First-principles data

N-type carriers in antimony pentoxide [C2/c] was studied in r2SCAN+SOC, where its thermopower at 900 K for a doping level of 1e+18 cm⁻³ equals -465 uV/K, its thermopower at 900 K for a doping level of 1e+19 cm⁻³ equals -272 uV/K and its thermopower at 900 K for a doping level of 1e+20 cm⁻³ equals -108 uV/K.

Hf₂O₇Sr₃ [Ccce] was studied in r2SCAN meta-GGA (remark: has imaginary modes; without LO-TO splitting), where its top zone-centre optical mode equals 822 cm-1.

N-type carriers in Bi₂MgO₆Pt [P2₁/c] was studied in HSE06+SOC, where its thermopower at 300 K for a doping level of 1e+18 cm⁻³ equals -536 uV/K, its thermopower at 300 K for a doping level of 1e+19 cm⁻³ equals -341 uV/K, its thermopower at 300 K for a doping level of 1e+20 cm⁻³ equals -166 uV/K and its thermopower at 300 K for a doping level of 1e+21 cm⁻³ equals -55 uV/K.

Within HSE06+SOC, free holes in germanium-I is found to have a thermopower at 900 K for a doping level of 1e+18 cm⁻³ of 157 uV/K, a thermopower at 900 K for a doping level of 1e+19 cm⁻³ of 372 uV/K, a thermopower at 900 K for a doping level of 1e+20 cm⁻³ of 200 uV/K and a thermopower at 900 K for a doping level of 1e+21 cm⁻³ of 77 uV/K.

Within r2SCAN meta-GGA, GeNiPt₂ [I4/mcm] (remark: has imaginary modes; without LO-TO splitting) is found to have a top zone-centre optical mode of 231 cm-1.

Be₃(PO₄)₂·2H₂O [C2/c] was studied in r2SCAN meta-GGA, where its static k value equals 5.6.

Within r2SCAN+rVV10, Se₈VW₃ [P6̄m2] is found to have a volume per atom of 20.8 Å^3/atom.

Within HSE06+SOC, n-type carriers in In₂MgS₂Se₂ [R3̄m] is found to have a thermopower at 600 K for a doping level of 1e+18 cm⁻³ of -361 uV/K, a thermopower at 600 K for a doping level of 1e+19 cm⁻³ of -176 uV/K and a thermopower at 600 K for a doping level of 1e+20 cm⁻³ of -55 uV/K.

Within r2SCAN and r2SCAN+rVV10, Mo3Se2S4 [P3m1] is found to have an ε∞ of 11.6, a phonon contribution to the static permittivity of 0.16, a refractive index n of 3.41, a birefringence δ of 1.535, a reflectance in the transparent region below the gap of 0.299 and a high-frequency polarizability α∞ of 32.6 Å³ per formula unit.

Free holes in F₁₀SbTa [P1̄] was studied in r2SCAN+SOC (remark: The holes are so heavy that they may hop rather than move in bands, which the calculation assumes), where its thermopower at 600 K for a doping level of 1e+18 cm⁻³ equals 875 uV/K, its thermopower at 600 K for a doping level of 1e+19 cm⁻³ equals 677 uV/K, its thermopower at 600 K for a doping level of 1e+20 cm⁻³ equals 479 uV/K and its thermopower at 600 K for a doping level of 1e+21 cm⁻³ equals 284 uV/K.

FeLa₂MgO₆ [C2/m] was studied in r2SCAN+U and HSE06, where its ε∞ equals 5.13, its phonon contribution to the static permittivity equals 22.2, its refractive index n equals 2.26, its birefringence δ equals 0.222, its reflectance in the transparent region below the gap equals 0.150 and its high-frequency polarizability α∞ equals 16.5 Å³ per formula unit.

CaO₆SnW [P3̄1c] (temp. 600 K) was studied in r2SCAN meta-GGA, where its phonon thermal conductivity equals 2.6 W/(m·K), its isotopically pure lattice thermal conductivity equals 2.6 W/(m·K), its phonon thermal conductivity κph in grains of size 100 nm equals 2.2 W/(m·K), its phonon thermal diffusivity equals 0.91 mm²/s, its constant-volume heat capacity equals 2.86 MJ/(m³ K) and its Cv-weighted anharmonic phonon linewidth as % of frequency equals 4.9.

N-type carriers in AgAuO₄Y₂ [P6̄m2] was studied in r2SCAN+SOC, where its peak thermoelectric power factor per relaxation time at 300 K equals 3.8 ×10¹⁰ W/(m K² s), its peak thermoelectric power factor per relaxation time at 600 K equals 7.9 ×10¹⁰ W/(m K² s) and its peak thermoelectric power factor per relaxation time at 900 K equals 12 ×10¹⁰ W/(m K² s).

Within r2SCAN meta-GGA, benitoite-type BaO₉Si₄ is found to have a mh* (Fröhlich model) of 3.4 m_0 and an electron effective mass in the Fröhlich model of 0.62 m_0.

Within r2SCAN+U, Cr₂F₇ [Imma] (remark: without LO-TO splitting) is found to have a top zone-centre optical mode of 764 cm-1.

The O(1s) photoemission peak of calcium metavanadate [C2/m] was studied in HSE06 hybrid DFT, where its binding energy with respect to the top of the valence band equals 526.40 eV.

Within r2SCAN+rVV10 and r2SCAN, AgInSe₃Zn [Cm] is found to have a frequency of the strongest IR mode of 209 cm-1, an IR intensity of the most intense mode of 237 km/mol, a sum of infrared (IR) band intensities of 939 km/mol and a maximum polar-mode LO frequency ωLO of 250 cm-1.

Within r2SCAN meta-GGA, Ta4NiP [P4/mcc] is found to have a pressure coefficient dω/dp of the highest optical phonon of 3.1 cm-1/GPa, a Grüneisen parameter of the highest-frequency mode of 1.90, a minimum phonon Gruneisen parameter with a low-frequency cutoff of 50 cm-1 of 1.2 and a B of 235 GPa.

The O 1s core level of rhombohedral YOF [R-3m] was studied in HSE06 hybrid DFT, where its binding energy with respect to the top of the valence band equals 525.89 eV.

Within r2SCAN+U and HSE06, MnO₁₂V₅ [C2] (remark: signs depend on the cell's orientation) is found to have a piezoelectric charge coefficient d34 of -4.9 pC/N and a piezoelectric charge coefficient d36 of -3.1 pC/N.

Ca₂O₈Sn₃ [C2/m] (temp. 600 K) was studied in r2SCAN meta-GGA, where its frequency below which phonons contribute 50% of κL equals 67 cm-1 and its frequency below which phonons contribute 90% of κL equals 172 cm-1.

Within r2SCAN meta-GGA, AgCuO₄Sr₂ [P4/mmm] is found to have a DOS-weighted average phonon frequency ωav of 245 cm-1, an equivalent Debye temperature for the first phonon frequency moment of 471 K, a largest gap in the phonon spectrum of 0 cm-1, a phonon zero-point energy EZP of 45.6 meV per atom and a constant-volume specific heat capacity at 298 K of 0.424 J/g·K.

Ga₄GeSb₂Se [I4̄2m] was studied in HSE06+SOC, where its S (undoped, 300 K) equals -580 uV/K, its S (undoped, 600 K) equals -309 uV/K and its S (undoped, 900 K) equals -213 uV/K.

tetragonal ruthenium sesquisilicide was studied in r2SCAN+SOC (remark: The undoped crystal's own electrons and holes change the coefficient by 10 μV/K or more up to 10¹⁸ per cm³ at 600 K and up to 10¹⁹ at 900 K, and the second set's often at heavier doping and lower temperature too. Those values hang on the gap, and on giving electrons and holes the same relaxation time. HSE06 gives these bands a gap of 0.87 eV), where its σ/τ (undoped, 300 K) equals 8.5e-05 ×10¹⁸ per Ω m s, its σ/τ (undoped, 600 K) equals 0.035 ×10¹⁸ per Ω m s and its σ/τ (undoped, 900 K) equals 0.33 ×10¹⁸ per Ω m s.